## alpha-cristobalite SiO$_{2}$ (101) surface carrying 4.9 × 10¹⁴ single silanols/cm², loss peak (mostly the O-C stretch of CH3 bonded to O) in the infrared difference spectrum (after less before, reacting groups only, field normal to the surface, 20 cm-1 line width) of the step O-Hf(OMe)3* + H2O → O-Hf(OH)(OMe)2* + MeOH (earlier: Hf(OMe)4 monomer binds at O-H and loses OMe as MeOH), simulation cell of 1.6 nm²
r2SCAN+rVV10 results
remark: not checked against measurements; the product may have lower forms
magnitude of the negative IR difference peak per cell, as the intensity of one line of equal height: 19 km/mol